DFT results

a shorted metal-ferroelectric-metal structure of Pca2_1 Hf0.5Zr0.5O2(001) with W(110) as top and bottom electrodes (8 cation planes thick, ordered alloy, bcc W strained to fit the film, abrupt single-domain model, polarization counted from cubic fluorite, with 1/2 O removed and 1/2 F added for each outermost cation at its top interface, polarized away from the top interface, planes counted from the interface that the polarization points away from) was studied in r2SCAN+rVV10 (remark: not checked against measurements), where its mean cation Bader charge in cation plane 7 equals 2.66 e and its mean cation Bader charge in cation plane 8 equals 2.28 e.